First-principles data

When aluminum-site phosphorus ($\mathrm{P_{Al}}$) in AlN (aluminium nitride) (charge +1, spin 1/2, about Cs symmetry, nucleus: Al with 4 N at 1.87 to 1.95 Å, 3.13 Å from the atom with the most spin, mean of 2 alike) is calculated with HSE06 (remark: this charge is never the stable one; the isotropic part lacks core polarization), the isotropic ²⁷Al hyperfine coupling a is 13.8 MHz and the axial ²⁷Al hyperfine coupling b (A∥ = a + 2b) is 1.31 MHz.